formula & system & functional & result \\
\hline
gaseous Ta(O)Me3⁻ & doublet, anion of: trimethyloxotantalum & ωB97X-D3(BJ) & Ta–O separation 1.753 Å; min. Ta-C distance (centre to ligand) 2.235 Å; longest Ta–C distance from the central atom to a ligand 2.250 Å; minimum C-Ta-C angle 86 degrees; widest C–Ta–C angle 121 degrees; smallest C–Ta–O valence angle 107 degrees \\
the first intermediate in the aqueous cleavage of the Ta-O bond of TaO(OH)2-OTaO(OH)2 (a cluster model of Ta2O5) by HF & 3 further explicit waters, etchant at 1 mol/L, a path on which the metal first binds the new group; at this point: with the bond whole and a new group other than water on the metal & B3LYP-D4/C-PCM & Ta–O distance to the leaving group 1.923 Å; length of the new Ta-F bond 1.968 Å; entering group–reaction centre–leaving group bond angle 91 degrees \\
gaseous TaO(NH2) & name: amidooxotantalum & ωB97X-D3(BJ) & Ta–O separation 1.697 Å; Ta–N separation 1.941 Å; angle between the Ta–N and Ta–O bonds 106 degrees \\
gaseous TaO & name: tantalum monoxide & ωB97X-D3(BJ) & Ta–O separation 1.683 Å \\
gaseous TaOF⁻ & doublet, anion of: fluorooxotantalum & ωB97X-D3(BJ) & Ta–O separation 1.740 Å; Ta–F separation 1.946 Å; angle between the Ta–F and Ta–O bonds 126 degrees \\
gaseous Ta(OH)⁻ & quartet, anion of: hydroxotantalum & ωB97X-D3(BJ) & Ta–O separation 1.950 Å \\
TS1 structure for attack of HF on TaO(OH)₂-OTaO(OH)₂ (a molecular model of Ta₂O₅) leading to Ta–O cleavage in water & 3 further explicit waters, etchant at 1 mol/L, a path on which the metal first binds the new group; at this point: Ta-F forms & B3LYP-D4/C-PCM & Ta–O distance to the leaving group 1.875 Å; imaginary frequency (absolute value) 120 cm^-1; incipient Ta–F bond length 2.852 Å; angle of the bond being formed to the leaving-group bond 73 degrees \\
gaseous Ta(OEt) & name: ethoxotantalum & ωB97X-D3(BJ) & Ta–O separation 1.812 Å \\